{"compound": "OH⁻ attack on a Si(OH)₂F-GeH₃ cluster representing SiGe with Si–Ge bond rupture in aqueous medium", "system": "associative pathway, 3 additional explicit waters, etchant concentration 1 mol/L", "method": "ωB97M-V/SMD//B3LYP-D4", "remark": "this method missed its lab check", "electronic energy of the product complex relative to the separated reactants [kJ/mol]": -181.8}
{"compound": "reaction Ir(C2H4)2(Cp)* → Ir(cyclo[CCHCHCHCH])(C2H4)2* + H* on Ir(100)", "method": "RPBE//rev-vdW-DF2", "activation barrier from the adsorbed reactant [eV]": 0.74, "energy of the transition state relative to the gas-phase reactant [eV]": 0.83}
{"compound": "free-standing (111) slab of polar orthorhombic (Pca21) HfO₂ with 6 cation layers", "system": "P along c, 1 × (+OH⁻ positive face, +H⁺ negative face), 2 La-for-Hf substitution and 1 V_O per 45 Å² surface cell, dopants in the inner middle layers", "method": "PBEsol on r2SCAN+rVV10 geometries", "remark": "not checked against measurements", "solution energy (taking up hexagonal La2O3 and giving off monoclinic HfO2) [eV per La]": 0.340}
{"compound": "reaction Ta((CH3)3CN)(HN(CH3)2)(N(CH3)2)(NH2)* → Ta((CH3)3CN)(N(CH3)2)(NH2)* + HN(CH3)2* on N-terminated ε-TaN(10-11)", "method": "RPBE//rev-vdW-DF2", "remark": "this method puts whole depositions too far uphill", "reaction energy (each species adsorbed separately) [eV]": -1.58}